We ran r²SCAN on Rh₅PdSe₈ (space group F4̄3m) (remark: elastically unstable) and found that its C11 is 105 GPa, its C12 is 116 GPa and its C44 is 28.4 GPa.